Simulation summary

Q: What does GGA-PBEsol give for a (010) film of Pt-Ni compound PtNi2 (≈11 Å thick, Ni → Co substitution at the outermost Ni sites)?
A: The avg. NN distance rNN is 2.496 angstrom, the thickness t measured between outermost atomic centres is 9.019 angstrom and the minimum distance d_min from a substitution site to any atom in the rest of the slab is 2.446 angstrom.

Task: estimate the r²SCAN result for a (010) slab of Hf-Nb compound HfNb11 (Cmmm) (t_film = 13.9 Å).
Answer: avg. NN distance rNN 2.780 angstrom, distance between the top and bottom atomic planes of the slab 11.58 angstrom and shortest interatomic distance 2.737 angstrom

Task: estimate the GGA-PBEsol result for the (100) surface of VW (Cmmm) (10.7 Å film).
Answer: avg. NN distance rNN 2.575 angstrom, distance between the top and bottom atomic planes of the slab 8.976 angstrom and shortest interatomic distance 2.541 angstrom

Task: estimate the HSE result for a (100) slab of scandium gold oxide Sc3AuO6 (P-1) (t_film = 6.4 Å).
Answer: avg. NN distance rNN 1.965 angstrom, distance between the top and bottom atomic planes of the slab 5.873 angstrom and shortest interatomic distance 1.893 angstrom